Computed values

compound & case & functional & remark & shortest distance from the molecule's C to the surface's Ta [Å] & shortest distance from the molecule's O to the surface's Ta [Å] & elongation of the molecule's most stretched C-O bond on adsorption [%] & net Bader charge of the adsorbed molecule [e] \\
\hline
bare cubic TaN(100), distorted & dicarbonyl(cyclopentadienyl)(ethyl)ruthenium adsorbed, 1.54 nm² cell & r2SCAN+rVV10 & a structure isn't fully relaxed; the ideal slab's distortion is peculiar to this cell & 2.17 & 2.13 & 9 & -1.46 \\